MnVP2O8F2 (P-1), neutral F vacancy, 28-atom cell by HISS → calculated E_LUMO − E_HOMO 2.197 eV, total spin moment per cell 9 Bohr magnetons, largest local magnetic moment (spin contribution) 3.510 Bohr magnetons
caesium tribromide (#166), (11-20) face, 12.8 Å thick film by HSE06 → E_vac − E_VBM 7.08 eV
Ga8Te5SeS2 (Pm) by r2SCAN+D3(BJ) → orientationally averaged effective hole mass (harmonic average) 0.347 m₀, enthalpy of mixing ΔH_mix from the Pm end members Ga8Te5Se3 and Ga8Te5S3 1.427 meV per atom
GaTe (R-3m), sheet, 2 layers by HSE06+D3 → E_vac − E_CBM 3.73 eV
TiTaSb (#139), (1 0 0) face, 4.0 Å thick film by HSE06 → electronic density of states near the Fermi level (within about 0.2 eV) 0.893 states/eV per atom
SrPdZnSn2, (100)-oriented film, ~9 Å thick, indexed on the ordered crystal's axes, outermost Pd replaced by Au by r2SCAN → electronic density of states near the Fermi level (within about 0.2 eV) 0.440 states/eV per atom
Sb2Se2Te (#160), Re_Sb (next to 6 Se), 12.5% Re doping by HSE06 (remark: doubtful: the moment doesn't fit the electron count, so bands are partly filled on this k-mesh) → calculated E_LUMO − E_HOMO 0.000 eV, total spin moment per cell 0.752 Bohr magnetons, largest local magnetic moment (spin contribution) 0.524 Bohr magnetons
Y3Sc7 (#12), (0 1 0) face, 9.4 Å thick film by HSE06 → electronic density of states near the Fermi level (within about 0.2 eV) 1.620 states/eV per atom
AgIn12Bi6 (#148) by PBEsol → electronic density of states near the Fermi level (within about 0.4 eV) 0.498 states/eV per atom, elastic constant C11 44.77 GPa, elastic constant C12 45.36 GPa, elastic constant C13 38.87 GPa, elastic constant C33 33.86 GPa, elastic constant C44 1.48 GPa
W6Mo (#69), (1 0 0) face, 7.9 Å thick film by PBEsol → surface energy σ 4.15 J m-2
Ti2NbC (#12), (1 0 0) face, 9.9 Å thick film by PET-OMat-S (machine-learned potential) → surface energy σ 1.83 J m-2
Ti4Nb4Ir (#139), (1 0 0) face, 9.6 Å thick film by PBEsol+DMFT → highest long-lived on-site d-electron moment in the paramagnetic (PM) phase 0.210 Bohr magnetons, largest instantaneous d-electron local moment 1.815 Bohr magnetons, quasi-particle mass in units of the bare band mass 1.168